DFT results

With HSE, we obtain for Hf$_2$Zr$_6$ON (space group Fm$\bar{3}$m, #225) an electronic DOS in a window of about ±0.2 eV centered on the Fermi energy of 0.624 states/eV per atom.
Calculations on Hf$_2$Ti$_2$Al$_3$ (space group P6/mmm, #191) (+3% strain applied along the [1$\bar{1}$00] axis) with SCAN+rVV10 yield an electronic DOS in a window of about ±0.2 eV centered on the Fermi energy of 0.474 states/eV per atom, an E$_{strain}$ of 10.02 meV atom⁻¹ and a uniaxial stress (tension positive) of 6.033 GPa.
With PBEsol+SOC, we obtain for MnCr$_2$Co$_5$ (space group Cmmm, #65) an electronic DOS in a window of about ±0.2 eV centered on the Fermi energy of 1.160 states/eV per atom.
Calculations on Au$_3$Cu$_2$ (space group P$\bar{3}$m1, #164) (+2.4% strain applied along the [11$\bar{2}$0] axis) with HSE yield an electronic DOS in a window of about ±0.2 eV centered on the Fermi energy of 0.235 states/eV per atom.